Computed values

magnesium orthostannate (C2/m, no. 12) / MACE-MPA-0 (machine-learned potential) / formation energy -2.3 eV/atom
Ta-Cr-Mo compound Ta3Cr2Mo4 (P-3m1, no. 164) / PBEsol / formation energy 0.0 eV/atom
YPdP (P-6m2) / RPA@r2SCAN / formation energy -1.3 eV/atom
Li4Pb2S5O (Cm) / HSE06 / formation energy -0.8 eV/atom